Calculations on SnGeSSe3 (Cm, no. 8) with PET-MAD-S 1.6+D3(BJ) (machine-learned potential) yield a formation energy from the elements of -0.33 eV per atom.